DFT results

Mg8ZrSn7As16 [I-4] was studied in HSEsol, where its volume equals 27.1 Å^3/atom. Within the study of a defect (r2SCAN, against HSE06's band edges), the Sc_Si defect in MgHgSi2As4 [I-4] is found to have an E_f(defect) at E_F = (E_V + E_C)/2 for the most favorable chemical potentials of 1.86 eV and a defect formation energy at mid-gap on the lowest-energy site under the most favorable growth conditions of 1.81 eV.